DFT results

## (310) cubic F12 Mn3 Sr1 Tl4 surface (space group Im-3m, cubic), terminated by F (out of 3 F), with F beneath, from the bulk band edges
r2SCAN+U results
ionization energy: 4.75 eV

## (021) orthorhombic Ca2 La1 Rh1 surface (space group Cmcm, orthorhombic), La-terminated, with Rh beneath
DFT-r2SCAN results
outer atoms move out from slab middle (La): -0.09 Å

## AgCd2GaS4 (space group I-42m), S vacancy, in the growth that favours it most
r2SCAN with HSE06 band edges results
formation energy with Fermi level in mid gap: 1.95 eV

## hexagonal Cu1 La3 Se7 Sn1 (space group P63, hexagonal), Mg_La
r2SCAN+rVV10 with HSE06 band edges results
remark: further charges may be stable
zero phonon line (electron capture at charge 0): 1.70 eV
relaxation energy (electron capture at charge 0): 0.31 eV
emission peak if radiative (electron capture at charge 0): 1.39 eV
emission width at 300 K (electron capture at charge 0): 0.30 eV

## thortveitite (Sc2Si2O7), Cl_O, Wyckoff position 2c at (0, 0, 0.5)
r2SCAN with HSE06 band edges results
transition level above valence band (+1/0): 5.51 eV
transition level below conduction band (+1/0): 0.88 eV

## triclinic Ba2 Mo1 O6 Y1 (space group P-1, triclinic), v_O⁰, 2i site at (0.24, 0.72, 1.0), O-rich conditions
r2SCAN+U results
formation energy: 4.77 eV

## trigonal Mo1 S1 Se1 (space group P-3m1, trigonal), v_Se
DD-RSH-CAM results
transition level above valence band (0/-1): 0.67 eV
transition level below conduction band (0/-1): 0.60 eV

## (Bi0.75Au0.25)2Se3 (space group R-3m, rhombohedral), random-alloy phase
r2SCAN+rVV10 results
remark: Its Au was calculated without spin, though such an ion may have a moment. In our three tests the state with spin was the lower, so these values may be a wrong state's
formation energy: -0.27 eV/atom